PBE+U predicts that Na₄MnFe₃O₈ (P2/m, no. 10) has a net magnetic moment μ of 0.06 Bohr magnetons per atom. SCAN predicts that Pb₂FeNbO₆ (P4/mmm, no. 123) (-0.8% (001) biaxial strain) has a net magnetic moment μ of 0.48 Bohr magnetons per atom. GGA-PBE predicts that Cu2BaGeO4 (P-3m1) has a net magnetic moment μ of 0.07 Bohr magnetons per atom. GGA-PBE predicts that NbMnSi (P6̄2m, no. 189) has a net magnetic moment μ of 0.25 Bohr magnetons per atom. RPBE gives Ni2PtPd (Pmmm) a net magnetic moment μ of 0.53 Bohr magnetons per atom. r²SCAN predicts that cubic nickel monoxide (biaxially strained by +1.6% in the (110) plane, cell otherwise fixed) (remark: not the ground state) has a net magnetic moment μ of 1.00 Bohr magnetons per atom. GGA-PBEsol gives RuCoNi (C2/m, no. 12) (under uniaxial strain of +3% in the [010] direction) (remark: doubtful: two programs disagree under PBEsol) a net magnetic moment μ of 0.53 Bohr magnetons per atom. GGA-PBEsol predicts that CrTaO4 (I41md) has a net magnetic moment μ of 0.50 Bohr magnetons per atom.